Simulation summary

MACE-MPA-0 (machine-learned potential) gives LaRhNiGa2 in P4/nmm an atomic volume of 18.4 A^3/atom.
PET-OMat-S (machine-learned potential) gives InGaAl3P5 in R3m a formation energy from the elements of -0.49 eV atom⁻¹.